Calculated properties

Within rev-vdW-DF2, CCHC(O)CCHC adsorbed on the Mo (110) facet is found to have a d(C_ads–Mo_surf), shortest of 2.03 Å, a d(O_ads–Mo_surf), shortest of 2.07 Å, a max. C-C bond length (adsorbate) of 1.48 Å, a d_max(C-H) within the adsorbate of 1.10 Å and an intramolecular C–O bond length of the adsorbed species of 1.34 Å.
Within rev-vdW-DF2, CCCC adsorbed on Si-terminated Mo3Si(110) is found to have a d(C_ads–Mo_surf), shortest of 2.03 Å, a d(C_ads–Si_surf), shortest of 1.80 Å and a max. C-C bond length (adsorbate) of 1.47 Å.
CH2CC adsorbed on Mo/N-terminated β-Mo2N(001) was studied in rev-vdW-DF2 (remark: the program warned about an electronic state), where its d(C_ads–Mo_surf), shortest equals 2.12 Å, its max. C-C bond length (adsorbate) equals 1.42 Å and its d_max(C-H) within the adsorbate equals 1.10 Å.
Within rev-vdW-DF2, CN(ads) on hex. MoSi2(10-11) (Si-term.) (remark: the surface itself rearranges) is found to have a d(C_ads–Mo_surf), shortest of 2.04 Å, a d(C_ads–Si_surf), shortest of 2.40 Å, a d(N_ads–Si_surf), shortest of 1.85 Å and an intramolecular C–N bond length of the adsorbed species of 1.21 Å.
CNH2/Mo5Si3(110) (Si-terminated) was studied in rev-vdW-DF2, where its d(C_ads–Mo_surf), shortest equals 2.05 Å, its intramolecular C–N bond length of the adsorbed species equals 1.32 Å and its intramolecular N–H bond length of the adsorbed species equals 1.02 Å.